Rb3MnH5 (space group I4/mcm); DFT-r2SCAN; first-neighbor distance r(Mn–H) 1.76 Å; first-neighbor distance r(Rb–H) 2.90 Å